Simulation summary

a thermal average over PBEsol's bands (fitted to HSE06's, with spin-orbit coupling) predicts that AlGa4InN6 (Pmm2) (carriers: holes) has a hole transport effective mass m*_σ from HSE06 bands of 0.771 m0. a thermal average over PBEsol's bands (fitted to HSE06's, with spin-orbit coupling) gives half-Heusler SnPdZr a hole transport effective mass m*_σ from HSE06 bands of 0.879 m0. a thermal average over PBEsol's bands (fitted to HSE06's, with spin-orbit coupling) gives Bi2OS2 (P4/nmm) (carriers: holes) a hole transport effective mass m*_σ from HSE06 bands of 0.251 m0. a thermal average over PBEsol's bands (fitted to HSE06's, with spin-orbit coupling) gives Be3ZnSe4 (P-43m) (carriers: holes) a hole transport effective mass m*_σ from HSE06 bands of 0.654 m0. a thermal average over PBEsol's bands (fitted to HSE06's, with spin-orbit coupling) gives ε-gallium monoselenide a hole transport effective mass m*_σ from HSE06 bands of 0.360 m0. a thermal average over PBEsol's bands (fitted to HSE06's, with spin-orbit coupling) gives zinc-blende cadmium(II) telluride a hole transport effective mass m*_σ from HSE06 bands of 0.534 m0. a thermal average over PBEsol's bands (fitted to HSE06's, with spin-orbit coupling) gives ordered BeTe0.8S0.2 (P21) a hole transport effective mass m*_σ from HSE06 bands of 0.532 m0. a thermal average over PBEsol's bands (fitted to HSE06's) gives WS2 (P63/mmc) (carriers: holes) a hole transport effective mass m*_σ from HSE06 bands of 0.547 m0.